{"compound": "MnCr2F8", "space_group": "I-42m", "method": "r2SCAN+U", "effective density of valence states at 300 K [per cm³]": 7.3e+20, "distance to the next valence band of its spin [eV]": 0.01, "distance to the valence top of the other spin [eV]": 1.98}
{"compound": "NbFe4Si2", "space_group": "P4_2/mnm", "method": "r²SCAN", "field gradient Vzz (Si) [×10²¹ V/m²]": 2.00, "field gradient's asymmetry (Si)": 0.86}